DFT results

Q: What does r2SCAN give for ReWVNb$_{3}$B$_{4}$ (101) (#6)?
A: The surface energy is 3.49 J/m².

Q: What does BEEF-vdW, on RPBE's structures give for the (101) surface of Rh2SiAs (Pmn21) (slab: large)?
A: The E$_{ads}$(H) from BEEF-vdW is -0.50 eV, the E$_{ads}$(S) from BEEF-vdW is -0.95 eV and the E$_{ads}$(H) − E$_{ads}$(S) (BEEF-vdW) is 0.45 eV.

Q: What does r2SCAN give for HfMgCu$_{2}$O$_{4}$ (#10)?
A: The bulk modulus B is 138 GPa.

Task: estimate the r2SCAN result for Ti3Co4Cu (R-3m).
Answer: √⟨v_F²⟩ 3.36 10⁵ m/s, plasma frequency ω$_{p}$ along a 3.17 eV, plasma energy along the b direction 3.17 eV and plasma frequency along the c axis 3.04 eV

Task: estimate the r2SCAN+rVV10 result for B$_{5}$As$_{3}$S$_{3}$ (#33).
Answer: bulk modulus B 113 GPa

Task: estimate the r2SCAN result for WSc$_{2}$O$_{6}$ (#162).
Answer: rigidity modulus 121 GPa and Young's modulus E 306 GPa

Task: estimate the RPBE result for the (210) surface of UFeAs (Pnma).
Answer: E$_{ads}$(N) from RPBE -0.99 eV

Q: What does HSE06 give for K$_{3}$SbO (#156)?
A: The calculated electronic band gap is 1.44 eV.

Q: What does r2SCAN give for Ga$_{3}$IrRu (#107) (remark: the magnetic order is undecided)?
A: The net spin moment is 0.02 μ_B/atom.

Q: What does r2SCAN give for MnIr2Pd (P4/nmm)?
A: The largest atomic magnetic moment is 3.86 μB, the μ_0M_s is 0.00 T, the absolute value of the spin polarization at E$_{F}$ is 0.00 % and the energy gain of the FM state over the most stable alternative spin configuration is -181 meV per magnetic atom.

Task: estimate the r2SCAN+rVV10 result for CdTb$_{2}$Te$_{4}$ (#227).
Answer: bulk modulus B 47 GPa

Task: estimate the r2SCAN result for TiNiSi-type OsNbSi.
Answer: rigidity modulus 115 GPa and Young's modulus E 301 GPa

Task: estimate the r2SCAN result for VBO$_{4}$ (#82).
Answer: bulk modulus B 20 GPa

Q: What does r2SCAN+rVV10 give for Be$_{3}$TeSe$_{2}$ (#156)?
A: The formation enthalpy is -0.74 eV per atom.

Q: What does r2SCAN give for Sc3Hf6Ti3AsTe23 (P31m)?
A: The formation enthalpy is -0.96 eV per atom.

Task: estimate the r2SCAN+rVV10 result for Mg$_{7}$Ba$_{6}$F$_{26}$ (#71).
Answer: formation enthalpy -4.06 eV per atom